DFT results

compound; space group; system; functional; remark; result
θ-MnN; I4/mmm; Ni at the Mn position, 1/16 substitution; DFT-r2SCAN; -; substitutional energy 1.70 eV
tetragonal ZrSc3; P4/mmm; (110) facet, 4.5 Å thick film; DFT-HSE06; -; electronic DOS in a window of about ±0.2 eV centered on the Fermi energy 1.152 states/eV per atom
AuCoS2; R-3m; Ni substituting for Co, 1 in 7; DFT-HSE06; -; "calculated max. energy gap near EF 1.037 eV; calculated energy gap between occupied and unoccupied states 0.000 eV; total magnetic moment per cell 1 Bohr magnetons; max. atomic spin moment ms 1.059 Bohr magnetons"
orthorhombic GaIn2As2Sb; Pmm2; neutral missing As atom (site 1 of 4), vs. pure elements, 24 atoms/cell; MACE-MPA-0 (machine-learned potential); -; formation energy 2.08 eV
MgZr2Sn; I4/mmm; (100) surface, 8.6 Å film; DFT-HSE06; -; calculated band-gap energy 0.00 eV
monoclinic Ge11Si; C2; -; DFT-r2SCAN; -; "a 5.646 Å; cell parameter along the b axis 16.96 Å; lattice constant c 5.651 Å"
rhombohedral Hf5N4; R-3m; (10-11) facet, 5.5 Å thick film; PET-OMAD-S (machine-learned potential); doubtful: the cells may differ in a second way, such as a distortion that only some of them made, so their differences needn't come from the stated change; specific surface energy 2.34 J/m²
cubic AlCuRh2; Fm-3m; (110) facet, 8.3 Å thick film; PET-MAD-S 1.6 (machine-learned potential); -; specific surface energy 2.17 J/m²
tetragonal Al2InNAs2; I-4m2; neutral As self-interstitial, vs. pure elements, 30 atoms/cell; DFT-PBEsol; -; formation energy 0.17 eV
cubic GaNiIrMg; F-43m; Co at the Ni position, 1/8 substitution; HSE12; -; electronic DOS in a window of about ±0.4 eV centered on the Fermi energy 0.245 states/eV per atom
Ca2Zn3Al; P63/mmc; -; DFT-HSE06; doubtful: it includes the strain energy of another functional's geometry; formation energy -0.28 eV/atom
cubic InAg2Y; Fm-3m; -; r2SCAN+rVV10; -; formation energy -0.43 eV/atom